Calculated properties

| Crystal | Symmetry | Functional | Calculated band gap Eg [eV] |
|---|---|---|---|
| BiSF | P3m1 | mBJ | 2.22 |